compound	symmetry	case	method	superconducting temperature by anisotropic Eliashberg theory in r2SCAN, with any correction for spin-orbit coupling [K]
orthorhombic C2TiV	Pmmn	spin-orbit: if heavy	anisotropic Eliashberg theory in r2SCAN	13.7